Simulation summary

Task: estimate the transition-state theory on r2SCAN+rVV10 result for tetrakis(tert-butoxo)hafnium adsorbed on a full inhibitor layer of bis(dimethylamino)dimethylsilane (bound by SiMe2(NMe2)2 → SiC6H17N2* + ½ H2; 1.9 per nm²), less one molecule per cell, on Ru(0001) (clean surface) (1.57 nm² surface unit cell) (remark: not checked against measurements; with estimated vibrations).
Answer: Arrhenius activation energy of molecular desorption (250 °C) 1.32 eV, log10 of the prefactor of molecular desorption in s⁻¹ (250 °C) 20.8, log10 of the rate constant of molecular desorption in s⁻¹ (150 °C) 5.1, log10 of the rate constant of molecular desorption in s⁻¹ (250 °C) 8.1 and log10 of the rate constant of molecular desorption in s⁻¹ (350 °C) 10.1

Q: What does transition-state theory on HSE06-D3(BJ)//r2SCAN+rVV10 give for tricarbonyl(trimethylenemethane)ruthenium adsorbed on a full inhibitor layer of benzotriazole (bound by benzotriazole + NH2* → C6H4N3* + NH3; 3.4 per nm²), less one molecule per cell, on amorphous Si<sub>3</sub>N<sub>4</sub> with 4.3 NH<sub>2</sub> and 4.3 NH per 100 Å² of surface (1.16 nm² surface unit cell) (remark: not checked against measurements; one patch of a glass that a learned potential made; the slab has a lower form; with estimated vibrations)?
A: The Arrhenius activation energy of molecular desorption (250 °C) is 0.63 eV, the log10 of the rate constant of molecular desorption in s⁻¹ (150 °C) is 10.0, the log10 of the rate constant of molecular desorption in s⁻¹ (250 °C) is 11.5 and the log10 of the rate constant of molecular desorption in s⁻¹ (350 °C) is 12.4.

Task: estimate the transition-state theory on rev-vdW-DF2//r2SCAN+rVV10 result for thiophene adsorbed on amorphous Al2O3 with 7.2 OH per nm² (1.11 nm² cell) (remark: not checked against measurements; includes a surface proton's move; one patch of a glass that a learned potential made; the slab has a lower form).
Answer: Arrhenius activation energy of molecular desorption (250 °C) 0.52 eV, log10 of the rate constant of molecular desorption in s⁻¹ (150 °C) 9.7, log10 of the rate constant of molecular desorption in s⁻¹ (250 °C) 10.9, log10 of the rate constant of molecular desorption in s⁻¹ (350 °C) 11.7 and log10 of the rate constant of molecular desorption in s⁻¹ (450 °C) 12.3

Q: What does transition-state theory on r2SCAN+rVV10 give for (cyclopentadienyl)tris(dimethylamido)hafnium adsorbed on a full inhibitor layer of 1,3-dimethylimidazol-2-ylidene (bound by IMe → C5H7N2* + ½ H2; 3.4 per nm²) on W(110) (clean surface) (1.48 nm² surface unit cell) (remark: not checked against measurements; with estimated vibrations)?
A: The Arrhenius activation energy of molecular desorption (250 °C) is 0.72 eV, the log10 of the prefactor of molecular desorption in s⁻¹ (250 °C) is 19.1, the log10 of the rate constant of molecular desorption in s⁻¹ (150 °C) is 10.5 and the log10 of the rate constant of molecular desorption in s⁻¹ (250 °C) is 12.1.

Q: What does transition-state theory on HSE06-D3(BJ)//r2SCAN+rVV10 give for HfCl4 adsorbed on a full inhibitor layer of butylphosphonic acid (bound by BuPO3H2 + OH* → PC4H10O3* + H2O; 3.3 per nm²), less one molecule per cell, on a-HfO<sub>2</sub> (6.7 OH/nm²) (1.19 nm² surface unit cell) (remark: not checked against measurements; one patch of a glass that a learned potential made; with estimated vibrations)?
A: The Arrhenius activation energy of molecular desorption (250 °C) is 1.95 eV, the log10 of the rate constant of molecular desorption in s⁻¹ (150 °C) is -5.0, the log10 of the rate constant of molecular desorption in s⁻¹ (250 °C) is -0.6 and the log10 of the rate constant of molecular desorption in s⁻¹ (350 °C) is 2.4.

Task: estimate the transition-state theory on HSE06-D3(BJ)//r2SCAN+rVV10 result for bis(ethylcyclopentadienyl)ruthenium adsorbed on a full inhibitor layer of ethanol (bound by EtOH + OH* → C2H5O* + H2O; 4.1 per nm²), less one molecule per cell, on a-TiO<sub>2</sub> (4.1 OH/nm²) (1.46 nm² surface unit cell) (remark: not checked against measurements; one patch of a glass that a learned potential made; with estimated vibrations).
Answer: Arrhenius activation energy of molecular desorption (250 °C) 0.83 eV, log10 of the rate constant of molecular desorption in s⁻¹ (150 °C) 8.4, log10 of the rate constant of molecular desorption in s⁻¹ (250 °C) 10.3 and log10 of the rate constant of molecular desorption in s⁻¹ (350 °C) 11.5

Q: What does transition-state theory on r2SCAN+rVV10 give for Mo(C6H6)2 adsorbed on a full inhibitor layer of acetylacetone (enol) (bound by Hacac → C5H7O2* + ½ H2; 3.3 per nm²) on bare Mo(110) (1.54 nm² cell) (remark: not checked against measurements; a structure isn't fully relaxed; with estimated vibrations)?
A: The Arrhenius activation energy of molecular desorption (250 °C) is 0.45 eV, the log10 of the prefactor of molecular desorption in s⁻¹ (250 °C) is 16.4, the log10 of the rate constant of molecular desorption in s⁻¹ (150 °C) is 11.0, the log10 of the rate constant of molecular desorption in s⁻¹ (250 °C) is 12.1 and the log10 of the rate constant of molecular desorption in s⁻¹ (350 °C) is 12.8.

Task: estimate the transition-state theory on HSE06-D3(BJ)//r2SCAN+rVV10 result for MoO2Br2 adsorbed on methylated amorphous SiO<sub>2</sub> with 2.8 × 10¹⁴ Si-CH<sub>3</sub>/cm² and 1.4 × 10¹⁴ OH/cm² (SiOCH model) (1.45 nm² surface unit cell) (remark: not checked against measurements; one patch of a glass that a learned potential made; the slab may have a lower form).
Answer: Arrhenius activation energy of molecular desorption (250 °C) 0.83 eV, log10 of the rate constant of molecular desorption in s⁻¹ (150 °C) 7.5, log10 of the rate constant of molecular desorption in s⁻¹ (250 °C) 9.4, log10 of the rate constant of molecular desorption in s⁻¹ (350 °C) 10.7 and log10 of the rate constant of molecular desorption in s⁻¹ (450 °C) 11.6

Task: estimate the transition-state theory on r2SCAN+rVV10 result for MoO2Cl2 adsorbed on a full inhibitor layer of acetylacetone (enol) (bound by Hacac → C5H7O2* + ½ H2; 3.4 per nm²), less one molecule per cell, on bare TiN(100) (1.78 nm² cell) (remark: not checked against measurements; it binds more strongly between the inhibitors; the adsorbed precursor is ionized, so this holds only at about one per cell; with estimated vibrations).
Answer: Arrhenius activation energy of molecular desorption (400 °C) 0.99 eV, log10 of the prefactor of molecular desorption in s⁻¹ (400 °C) 16.4, log10 of the rate constant of molecular desorption in s⁻¹ (250 °C) 6.8, log10 of the rate constant of molecular desorption in s⁻¹ (400 °C) 9.0 and log10 of the rate constant of molecular desorption in s⁻¹ (550 °C) 10.3

Q: What does transition-state theory on optB88-vdW//r2SCAN+rVV10 give for chlorotrimethylsilane adsorbed on Cu(111) (clean surface) (0.88 nm² surface unit cell) (remark: not checked against measurements)?
A: The Arrhenius activation energy of molecular desorption (250 °C) is 0.45 eV, the log10 of the rate constant of molecular desorption in s⁻¹ (150 °C) is 10.2, the log10 of the rate constant of molecular desorption in s⁻¹ (250 °C) is 11.3, the log10 of the rate constant of molecular desorption in s⁻¹ (350 °C) is 12.0 and the log10 of the rate constant of molecular desorption in s⁻¹ (450 °C) is 12.4.